{"formula": "CrP2Se6", "sg": "R3", "xc": "r2SCAN meta-GGA", "remark": "doubtful: it includes the strain energy of another functional's geometry", "formation energy from the elements [eV atom⁻¹]": -0.28}
{"formula": "In4Pd6SnPb", "sg": "C2/m, No. 12", "case": "+1% biaxial strain in (100), no Poisson relaxation", "xc": "HSE06 hybrid DFT", "density of states N(E) averaged over approximately EF ± 0.4 eV [states/eV per atom]": 0.253}